Calculated properties

crystal  case  method  remark  result
bare Co(0001)  reaction MoO2Cl2 → MoO2Cl* + Cl* at a full inhibitor layer of acetic acid (bound by AcOH → C2H3O2* + ½ H2; 6.8 per nm²), 1.47 nm² cell, gas at 10 Pa  transition-state theory on optB88-vdW//r2SCAN+rVV10  not checked against measurements; from a constrained structure, not a true saddle; the adsorbed precursor is ionized, so this holds only at about one per cell; the top may be a constrained point on the way into the layer; with estimated vibrations  decadic logarithm of the rate coefficient in s⁻¹ for reaction out of the adsorbed state at 400 °C 3.5
the reaction AlFI* → AlI* + F* on Al-terminated Al3Ti(110)  -  r2SCAN+rVV10//rev-vdW-DF2  the same calculation in rev-vdW-DF2 missed its lab check  activation energy from the adsorbed reactant 0.66 eV
gas-phase ion-pair dissociation e⁻ + IrOCl2 → IrOCl⁺ + Cl⁻ + e⁻  -  r2SCAN-D4//ωB97X-D3(BJ)  not checked against measurements  thermochemical threshold E_th(0 K) 9.67 eV
wurtzite-structure Al0.75Sc0.25N containing 8.33 at.% magnesium and 8.33 at.% zirconium relative to total cations  stress-free, one quasi-random Al28Sc12Zr4Mg4N48 cell, single domain  DFT-PBEsol  the same calculation in r2SCAN+rVV10 missed its lab check  piezoelectric charge coefficient (d33) 44.1 pm/V; piezoelectric charge coefficient (d31) -15.6 pm/V; piezoelectric charge coefficient (d15) -2.7 pm/V; effective piezoelectric coefficient d33,f of a clamped film along c 18.74 pm/V
gaseous Mo(Me-amd)⁻  septet, anion of: (N,N'-dimethylacetamidinato)molybdenum  ωB97M-V//ωB97X-D3(BJ)  a ground state's spin is unsure  E_el(quintet) − E_el(septet) 0.09 eV
H-elimination step cyclo[C(CH2CH3)CH2CH2CH2CH2CH2]* → cyclo[C(CH2CH3)CH2CH2CH2CH2CH]* + H* on an Ru(10-11) slab  -  non-spin-polarized r2SCAN+rVV10//rev-vdW-DF2  the same calculation in rev-vdW-DF2 missed its lab check; these minima needn't be the lowest  intrinsic forward barrier from the minimum immediately before the transition state 0.010 eV; reverse barrier height measured from the first local minimum past the saddle point 0.558 eV
vacuum-separated ZrO2 (001) slab containing 2 cation planes and constructed from the non-centrosymmetric orthorhombic structure (space group Pca2_1)  polar axis c, bare, faces named by its polarization as cut  one-shot HSE06 on r2SCAN+rVV10 orbitals and geometries  not checked against measurements; the film left that phase as it relaxed, and what it became depends on the search; the k-mesh can miss a band edge  ionization potential of the positively poled surface 8.24 eV; ionisation energy I of the surface with negative bound charge 8.24 eV; E_vac − E_CBM at the positive polar face 2.62 eV; electron affinity of the negative polar surface 2.62 eV; computed bandgap (counting any surface states) 5.6 eV
InGaZnO4 quenched into the amorphous state at 270 K ps⁻¹  Zn atom (with a share of the trapped electrons; neighbours O at 2.06, 2.10 and 2.24 Å; nearest metal Zn at 2.57 Å; 1.67 Å from the defect) at an O vacancy (charge 0; the missing O was bonded to 1 In and 2 Zn; nearest metals Zn at 1.7 Å, Zn at 1.7 Å, In at 2.5 Å, Ga at 3.6 Å and Zn at 3.6 Å)  DFT (r2SCAN)  not checked against measurements; a learned potential made the glass; with the core hole its sign may differ  ΔE_B(Zn 1s, initial state) with respect to the pristine-film Zn average 0.67 eV; initial-state ΔBE(Zn 1s) vs. the same atom without the defect 0.58 eV